tetragonal indium aluminum gallium sulfide In₂AlGaS₄ (space group #121) by SevenNet-l3i5 (machine-learned potential) -> cell volume per atom 23.9 Å³/atom